Computed values

In1 O4 V1 (space group Cmcm, no. 63), neutral Va_V by DFT (r2SCAN) → total magnetic moment change ΔM upon vacancy formation 1 μ_B
Ir1 Ti1 Zn2 (space group Fm-3m, no. 225), neutral Va_Zn by DFT (r2SCAN) → total magnetic moment change ΔM upon vacancy formation 0.00 μ_B
cubic perovskite CsHgF3, neutral Va_F by r2SCAN+rVV10 (remark: unsure) → total magnetic moment change ΔM upon vacancy formation 0.00 μ_B
N9 Sc1 Ti9 (space group P-1, no. 2), neutral Va_N by DFT (r2SCAN) → total magnetic moment change ΔM upon vacancy formation 0.00 μ_B
B1 C4 Cu1 N4 (space group P-43m, no. 215), neutral Va_B by DFT (r2SCAN) → total magnetic moment change ΔM upon vacancy formation 1 μ_B
Fe7 Ga6 (space group R-3m, no. 166), neutral Va_Fe by DFT (r2SCAN) → total magnetic moment change ΔM upon vacancy formation -2.07 μ_B
Ag1 Cu1 Hg1 S4 Si1 (space group I-4, no. 82), neutral Va_Cu by DFT (r2SCAN) → total magnetic moment change ΔM upon vacancy formation 0.00 μ_B
KSnO(AsO4) (space group Pna21), neutral O vacancy by hybrid DFT (HSE06) → total magnetic moment change ΔM upon vacancy formation 0.00 μ_B
Al1 Ce1 Rh1 (space group Pnma, no. 62), neutral Va_Al by DFT (r2SCAN) → total magnetic moment change ΔM upon vacancy formation 0.56 μ_B
As1 Bi2 S2 (space group C2/m, no. 12), neutral Va_S by r2SCAN+D4 → total magnetic moment change ΔM upon vacancy formation 0.00 μ_B
Cu1 Er4 S3 (space group Pm-3m, no. 221), neutral Va_Cu by DFT (r2SCAN) (remark: 4f moments left out) → total magnetic moment change ΔM upon vacancy formation 0.00 μ_B
Mg1 N2 Sn1 (space group Pna21, no. 33), neutral Va_Mg by DFT (r2SCAN) → total magnetic moment change ΔM upon vacancy formation 2 μ_B